DFT results

PbSn2Te3 [No. 182]; PET-OMat-S (machine-learned potential) (remark: doubtful: the cell and its end members may not have kept one structure); ΔE_mix vs. P63/mmc PbTe and P63/mmc SnTe 3.420 meV atom⁻¹